We ran ωB97M-V//r²SCAN+rVV10 on the etch step CHF3(g) → CF2 (near the surface, with no covalent bond to it) + F (on 1 Hf) + H (on 1 O) (CHF3 breaking its C-F bond) on clean (-111)-oriented slab of monoclinic HfO2 (cell area 1.31 nm²) (remark: not checked against measurements) and found that its reactant adsorption energy before reaction (negative means binding) is -0.76 eV and its reaction energy with the separated reactants as the zero of energy is 0.06 eV.
We ran rev-vdW-DF2 on the reaction CO2* → CO* + O* on Ru(0001) precovered with 5.9 CO per nm² (A = 1.02 nm²) and found that its O-C separation at the saddle point for the dissociating bond is 1.71 Å, its ν‡ (magnitude of the imaginary frequency, fixed slab) is 435 1/cm, its q_Bader(ads) at the TS is -0.85 e and its ZPVE correction to the forward barrier height is -0.04 eV.
We ran LAK on r²SCAN geometries on an O atom (bonded to 2 In and 1 Ga; 2.87 Å from the defect) at an O vacancy holding one H (charge -1; as H on metal; the missing O was bonded to 1 In and 2 Ga; nearest metals Ga at 1.6 Å, In at 2.1 Å, Ga at 2.5 Å, Zn at 3.4 Å and In at 3.5 Å) in amorphous InGaZnO4 of low density (5.53 g/cm³) (remark: such values missed their lab check; a learned potential made the glass; metals trap two of the electrons, and in HSE06 such forms are almost never as stable as charge +1; includes a lasting rearrangement of the glass) and found that its NQCC C_Q for ¹⁷O is 4.44 MHz.
We ran rev-vdW-DF2//r²SCAN+rVV10 on the reaction [C2H3O2]* + Ti(NMe2)4 → NMe2* + [C2H3O2]Ti(NMe2)3 (Ti(NMe2)4 = tetrakis(dimethylamido)titanium) at a full inhibitor layer of acetic acid (bound by AcOH + NH2* → C2H3O2* + NH3; 4.3 per nm²) on amorphous Si3N4 surface with 4.3 NH2 nm⁻² and 4.3 NH nm⁻² (supercell area of 1.16 nm²) (remark: not checked against measurements; its edge-sharing tetrahedra may be unusually reactive; one patch of a glass that a learned potential made; the slab has a lower form) and found that its transition-state energy referenced to the reactants at infinite separation is 2.33 eV, its activation energy from the adsorbed state is 3.05 eV, its reaction energy from the separated reactants to the adsorbed products is 0.79 eV and its reaction energy from the separated reactants to the separated products is -0.41 eV.
When C_Si–H_i in elemental silicon (Si) (charge 0, spin 1/2, about C3v symmetry, nucleus: Si with 4 Si at 2.35 to 2.36 Å, 5.68 Å from the atom with the most spin, mean of 3 alike) is calculated with r²SCAN on HSE06 geometries, the Voronoi atomic spin population ρ is 0.022 electrons.
We ran r2SCAN on a freestanding 1.23-nm-thick (111)-oriented thin film of cubic cobalt disilicide (CoSi2) [Fm-3m] (conduction along [10-1] at 300 K, partitioned by atomic-sphere projection weights, slab of 12 atomic layers cleaved to leave Si 0.77 Å above the underlying Co plane on each face, ordered array of 8.2 N adatoms per nm² on the upper face) (remark: the adsorbed layer is unstable against desorbing as molecules) and found that its ballistic conductance projected onto layer 12 from the top (Si), normalised to the total is 4.5 %.
When substitutional N (N_W) in the off-centre configuration in tetragonal tungsten silicide (WSi2) [I4/mmm] is calculated with LAK + defect scattering theory (remark: not checked against measurements; only the initial slope, as a whole at.% may add far less), the isotropic average of the dilute-limit defect resistivity per at.% is 98.1 μΩ cm per at.%.
We ran PBEsol (partly with r²SCAN force constants) + T-matrix and Boltzmann transport on the point defect Si_i in diamond (carbon) (q = -1, 1 unpaired spin, defect density 1e20 cm⁻³, without phonon-carrier scattering) (remark: the same calculation in r2SCAN missed its lab check on dopants that give free carriers; leaves out scattering by the defect's spin or reorientation; from a small supercell, whose images affect the defect strongly) and found that its average defect scattering rate of 4 THz phonons from the force-constant difference alone is 1.8 ns⁻¹, its average defect scattering rate of 6 THz phonons from the force-constant difference alone is 89 ns⁻¹, its average defect scattering rate of 8 THz phonons from the force-constant difference alone is 32 ns⁻¹, its average defect scattering rate of 12 THz phonons from the force-constant difference alone is 70 ns⁻¹, its average defect scattering rate of 16 THz phonons from the force-constant difference alone is 160 ns⁻¹ and its average defect scattering rate of 24 THz phonons from the force-constant difference alone is 130 ns⁻¹.
We ran PBEsol on perovskite BaTiO3 with 1 Ge for Ti in 8 formula units (stress-free, space group R3m) (remark: not checked against measurements) and found that its calculated band gap E_g is 2.3 eV.
When the reaction Rh(acac)(cod)(g) + 11 NH3(g) → Rh(s) + 11 HCN(g) + 2 CO(g) + 41/2 H2(g) (acac: acetylacetonate, cod: 1,5-cyclooctadiene) is calculated with RPBE//rev-vdW-DF2 (remark: this method missed its lab check, putting depositions too far uphill), the electronic energy of reaction is 24.98 eV, the thermodynamic driving force as ΔG of reaction at 200 °C, each gas at 1 bar is 6.01 eV, the thermodynamic driving force as ΔG of reaction at 300 °C, each gas at 1 bar is 3.07 eV and the thermodynamic driving force as ΔG of reaction at 400 °C, each gas at 1 bar is 0.09 eV.
When a freestanding (111)-oriented ZrO2 thin film 5 cation layers thick, cut from the ferroelectric orthorhombic Pca2_1 phase (polar axis along c, 1×2 cell, OH⁻ added to the positive face and H⁺ to the negative face, 1 of each per 92 Å² cell) is calculated with r²SCAN+rVV10 (remark: not checked against measurements), the d_1,2 (cation layers numbered from the P+ surface) is 2.979 Å, the d_2,3 (cation layers numbered from the P+ surface) is 2.970 Å, the d_3,4 (cation layers numbered from the P+ surface) is 2.973 Å and the d_4,5 (cation layers numbered from the P+ surface) is 2.959 Å.
When WO2Br2(ads) → WOBr2(ads) + O(ads) on the W(110) surface is calculated with optB88-vdW//rev-vdW-DF2 (remark: this method puts whole depositions too far uphill; a bond is so stretched that an adsorbate may be little more than its pieces), the Δ_rE for separately adsorbed species is -0.15 eV.
When wurtzite Al0.667Y0.333N, 180° domain wall, (11-20) wall plane (a-plane (armchair) inversion domain boundary, one random occupation of 240 lattice sites) is calculated with r²SCAN+rVV10, the l_av(Al), domain interior is 1.935 Å, the l_av(Y), domain interior is 2.255 Å, the mean Al bond length at the domain wall is 1.925 Å and the mean Y bond length at the domain wall is 2.265 Å.
We ran r²SCAN-D4//PBE0-D3(BJ) on the gas-phase reaction BaEt2 → BaEt + Et (remark: not checked against measurements) and found that its enthalpy of bond dissociation at 298 K is 166.9 kJ/mol.
We ran HISS on the O-site Cl dopant in amorphous InGaZnO (In/Ga/Zn = 5/1/3) (site mean) (remark: a learned potential made the glass; not checked against measurements; the sites that gave a value needn't be typical) and found that its O-vacancy filling reaction energy vs. ½Cl2 (q_empty = 0, q_filled = +1, E_F at CBM, favorable below zero) is -1.36 eV and its O-vacancy filling reaction energy vs. ½Cl2 (q_empty = +2, q_filled = +1, E_F at CBM, favorable below zero) is -1.62 eV.
When the gas-phase reaction Ti(OSiMe3)4 → Ti(OSiMe3)3 + OSiMe3 is calculated with a collision-limit estimate on PBE0-D3(BJ) (remark: not checked against measurements), the log₁₀ of the upper-bound high-pressure-limit rate coefficient in s⁻¹ at 200 °C is -30.4, the log₁₀ of the upper-bound high-pressure-limit rate coefficient in s⁻¹ at 300 °C is -21.1 and the log₁₀ of the upper-bound high-pressure-limit rate coefficient in s⁻¹ at 400 °C is -14.6.
When silicon dangling bond with two Si neighbors and one O neighbor, near the interface of a HfO2/SiO2 bilayer on Si(001) (0.6 Å into the Si from interface 1, the upper (001) face of Si against SiO2, total charge 0, reaction: Si-H → bare Si + H on a nearby anion) is calculated with r2SCAN (remark: one path at one site in one model; the products have a lower arrangement; only H's modes are counted; the same calculation in HSE06 missed its lab check), the zero-point energy correction to the forward activation energy, with hydrogen is 0.068 eV, the ΔZPE of the forward barrier for D is 0.048 eV, the zero-point energy correction to the reverse barrier for hydrogen is -0.019 eV, the ΔZPE of the reverse barrier with deuterium is -0.013 eV, the ZPE(final state) − ZPE(initial state), H isotope is 0.087 eV and the ZPE correction to the reaction energy (D) is 0.062 eV.
We ran optB88-vdW on rev-vdW-DF2 geometries on an ordered monolayer of the carboxylic acid C9H18O2 (R-COOH → RCOO* + H*, R = octyl, H* on a surface anion) on adsorbate-free monoclinic WO3(001) surface (remark: not checked against measurements; a small difference, which magnifies errors; at one density or more, protons moved, so the layer isn't quite the equation's product) and found that its energy change per molecule added on taking the packing density from 1.84 to 3.69 per nm² (negative if energy is released) is -2.4 eV.
We ran PW6B95-D3(BJ)//ωB97X-D3(BJ) on the reactant complex of the gas-phase reaction Si(CH3)3(OCH3) + Si(O)(OSiH3)3 → Si(CH3)3(OCH2) + Si(OH)(OSiH3)3 (doublet; second reactant: a molecular model of a non-bridging oxygen, which is an Si-O radical; surface modeled: silica) (remark: not checked against measurements) and found that its H_rel (298 K, separated reactants as zero) is -45.4 kJ/mol.
When wz-AlN:Ca,Zr with 8.33% Ca and 8.33% Zr as percentages of all cation sites ((0001) film, biaxial strain ε = -2%, one quasi-random cation arrangement in an Al40Ca4Zr4N48 cell) is calculated with LDA (remark: not checked against measurements), the static dielectric constant perpendicular to c at fixed strain is 9.22 and the static dielectric constant along c at fixed strain is 11.25.
We ran HSE06 on r²SCAN geometries on a Zn atom (bonded to 4 O at 1.88 to 2.17 Å) in amorphous 3:1:2 indium-gallium-zinc oxide (pristine structure from quench run 5) (remark: such values missed their lab check; a learned potential made the glass) and found that its ⁶⁷Zn NMR quadrupolar coupling parameter C_Q is 39.3 MHz.
We ran PBE0-D3(BJ) on the gas-phase reaction CuCl(thf) → CuCl + THF (thf: tetrahydrofuran) and found that its Cu-O bond distance to the departing ligand in the reactant complex is 1.907 Å, its total bond order to the leaving ligand (Wiberg-Mayer analysis) is 0.23, its inverse compliance constant of the breaking bond is 150 N/m, its net charge on the dissociating ligand in the undissociated reactant from Bader analysis is 0.09 e and its vertical electronic dissociation energy (unrelaxed fragments) is 142 kJ/mol.
When the transfer of one hydrogen atom from a ligand of adsorbed Ir(acac)3 onto the Ir(111) surface to leave adsorbed Ir(CH3C(O)CC(CH3)O)(acac)2 (acac: acetylacetonate) is calculated with r²SCAN+rVV10//rev-vdW-DF2 (remark: this method puts whole depositions too far uphill), the Δ_rE for separately adsorbed species is -1.14 eV.
When aqueous Si(OH)2-O in the ring Si(OH)2O(SiH2O)3 (pre-attack state, target bond denoted by the dash) is calculated with B3LYP-D4/C-PCM, the interatomic distance r(Si-O) for the bond to the departing group is 1.622 Å.